Computed values

amorphous Al2O3 with 7.2 OH per nm², reaction O-H* + MoO2Cl2 → O-MoO2Cl* + HCl at a full inhibitor layer of acetylacetone (enol) (bound by Hacac + OH* → C5H7O2* + H2O; 3.6 per nm²), less one molecule per cell,, 1.11 nm² cell, gas at 10 Pa by transition-state theory on rev-vdW-DF2//r²SCAN+rVV10 (remark: not checked against measurements; from a constrained structure, not a true saddle; one patch of a glass that a learned potential made; the slab has a lower form; the top may be a constrained point on the way into the layer; with estimated vibrations) => Arrhenius activation energy of the reaction from the adsorbed state (400 °C) 0.27 eV, log10 of the rate constant of the reaction from the adsorbed state in s⁻¹ (400 °C) 9.3, log10 of the reaction probability per collision (400 °C) -6.0
wurtzite CoO(0001) with 5.7 bridging OH per nm² (a model of cobalt's native oxide), reaction Mo(cht)(CO)3 → C10H7MoO3* + H* (by C-H scission, and then H2O leaves to the gas, taking the surface's OH with it; Mo(cht)(CO)3 = tricarbonyl(cycloheptatriene)molybdenum), 1.40 nm² cell, gas at 10 Pa by transition-state theory on rev-vdW-DF2//r²SCAN+rVV10 (remark: this method missed its lab check on sticking probabilities; a lower path may exist; includes a rearrangement of the surface; the adsorbed molecule has a nearly broken bond; this method nearly closes the oxide's gap) => Arrhenius activation energy of the reaction from the adsorbed state (250 °C) 1.29 eV, log10 of the rate constant of the reaction from the adsorbed state in s⁻¹ (250 °C) -0.1
bare tungsten(110), reaction Hf(NMe2)4 → C8H23HfN4* + H* (by C-H scission; Hf(NMe2)4 = tetrakis(dimethylamido)hafnium) at a full inhibitor layer of dichlorodimethylsilane (bound by SiMe2Cl2 → SiC2H6* + 2 Cl*; 2.0 per nm²), less one molecule per cell,, surface cell area 1.48 nm², p = 10 Pa by transition-state theory on rev-vdW-DF2//r²SCAN+rVV10 (remark: not checked against measurements; with estimated vibrations) => Arrhenius activation energy of the reaction from the adsorbed state (250 °C) 0.18 eV, log10 of the rate constant of the reaction from the adsorbed state in s⁻¹ (250 °C) 6.8, log10 of the reverse rate constant in s⁻¹ (250 °C) 10.5, log10 of the reaction probability per collision (250 °C) -5.1
HfO2 (amorphous, bare surface), reaction Mo(CO)6 → Mo(CO)5* + CO, surface cell area 1.19 nm², p = 10 Pa by transition-state theory on r²SCAN+rVV10 (remark: this method missed its lab check on sticking probabilities; one patch of a glass that a learned potential made) => Arrhenius activation energy of the reaction from the adsorbed state (250 °C) 0.90 eV, log10 of the prefactor of the reaction from the adsorbed state in s⁻¹ (250 °C) 12.7, log10 of the rate constant of the reaction from the adsorbed state in s⁻¹ (250 °C) 4.0, log10 of the reverse rate constant in s⁻¹ (250 °C) 5.9, log10 of the reaction probability per collision (250 °C) -3.4